With r²SCAN+rVV10, we obtain for a vacuum-separated HfO2 (100) slab containing 8 cation planes and constructed from the tetragonal structure (space group P42/nmc) (indexed in a 3.6 × 3.6 × 5.2 Å basis, double-sided H2O adsorption, 4 per side per 37 Å² cell) (remark: not checked against measurements; it may have no barrier to the lower form; only metastable) a diagonal component of the surface stress tensor along the 5.16 Å cell edge (tension positive) of 0.73 N/m, a surface stress component perpendicular to the 5.16 Å axis (positive in tension) of 3.40 N/m and an absolute off-diagonal component of the surface stress tensor, with one axis along the 5.16 Å cell edge of 0.42 N/m.